Simulation summary

NaCl-type scandium antimonide by r²SCAN -> B0 71 GPa [lab value: bulk modulus = 58 GPa]